CdZn2Se2Te [Cmc21] by GGA-PBEsol → ΔEf -0.54 eV atom⁻¹
BiAlTe3 [P21/m] by HSE → ΔEf -0.34 eV atom⁻¹
BTe [R-3m] by rMS-RPBEl (remark: doubtful: it includes the strain energy of another functional's geometry) → ΔEf 0.13 eV atom⁻¹
rubidium indium bromide RbInBr3 [Imm2] by GGA-PBEsol → ΔEf -1.31 eV atom⁻¹
hafnium niobium sulfide HfNb3S6 [R-3] by LAK (remark: doubtful: it includes the strain energy of another functional's geometry) → ΔEf -1.33 eV atom⁻¹
Rb6ICl5 [P-62m] by GGA-PBEsol → ΔEf -1.90 eV atom⁻¹
Zr4NiCo intermetallic [I422] by r2SCAN+rVV10 → ΔEf -0.24 eV atom⁻¹
potassium sodium hafnium telluride K2Na2HfTe4 [C222] by PET-OMat-S (machine-learned potential) → ΔEf -0.94 eV atom⁻¹
HfZn3 [P63/mmc] by HSE (remark: doubtful: it includes the strain energy of another functional's geometry) → ΔEf -0.18 eV atom⁻¹
Ta2W2Mo intermetallic [C2/m] by r²SCAN → ΔEf -0.09 eV atom⁻¹
indium aluminum gallium phosphide In2AlGa3P6 [P1] by SOGGA11 → ΔEf -0.38 eV atom⁻¹
InAlGa2Sb4 [Amm2] by r2SCAN+D4 → ΔEf -0.20 eV atom⁻¹
GaNbO4 [I-4] by GGA-PBEsol → ΔEf -2.29 eV atom⁻¹
YCaAsS [R3m] by RPA@r2SCAN → ΔEf -2.03 eV atom⁻¹
AuAg3TeSe [Cm] by r2SCAN+D3(BJ) → ΔEf -0.04 eV atom⁻¹
Al2CaSrSi2O8F2 [C2] by GGA-PBEsol → ΔEf -3.20 eV atom⁻¹
barium calcium tantalum oxide BaCa2Ta2O8 [R3m] by r²SCAN → ΔEf -3.13 eV atom⁻¹
YBiO4 [I41/amd] by LDA (remark: doubtful: it includes the strain energy of another functional's geometry) → ΔEf -2.15 eV atom⁻¹
magnesium zinc cadmium oxide Mg2ZnCd2O5 [Imm2] by r²SCAN → ΔEf -1.91 eV atom⁻¹
sodium aurate (NaAuO2) [Cmcm] by HSE → ΔEf -0.69 eV atom⁻¹
Al3Ga2P2Sb3 [R3m] by SOGGA → ΔEf -0.14 eV atom⁻¹
zirconium titanate (ZrTiO4) [Pc] by HSE → ΔEf -3.38 eV atom⁻¹ [experiment: ZrTiO4 (Pbcn): formation enthalpy = -2024.1 kJ/mol (298 K)]
TiV2TaC4 [Pmm2] by PET-OMAD-S (machine-learned potential) → ΔEf -0.67 eV atom⁻¹
niobium tungsten ruthenium carbide Nb2WRuC4 [P3m1] by PET-OMat-S (machine-learned potential) → ΔEf 0.02 eV atom⁻¹